* Ga4NP3 (P-4m2), +6.75% shear strain between [100] and [001]: GFN1-xTB (tight binding) energy relative to the unstrained cell 13.55 meV/atom, shear stress 3.223 GPa
* Co4AlGe (P-6m2): SevenNet-l3i5 (machine-learned potential) formation energy -0.23 eV/atom